formula, space group, functional, lowest optical phonon at the zone centre (negative if imaginary) [cm⁻¹]
ordered SrTe0.6S0.2Se0.2, Cm, r²SCAN, 55.70